Task: estimate the GGA-PBEsol result for SrZnOTe [Cmcm].
Answer: density 5.159 g/cm³, mean distance to the nearest neighbour 2.156 Å, lattice constant a 4.057 Å, lattice constant b 18.98 Å, lattice constant c 4.958 Å and mean distance from the Zn site to its first shell of neighbours 1.823 Å

Q: What does GGA-PBEsol give for NbSi4C5 [P3m1]?
A: The density is 3.987 g/cm³, the mean distance to the nearest neighbour is 1.910 Å, the lattice constant a is 3.118 Å, the lattice constant c is 13.13 Å and the mean distance from the Nb site to its 4 nearest neighbours is 2.066 Å.